Simulation summary

crystal; space group; method; mean force-constant self-term for Th [N/m]; mean force-constant self-term for Te [N/m]; mean force-constant self-term for I [N/m]
ThTe2I2; C2/m; r2SCAN+rVV10; 158; 92; 58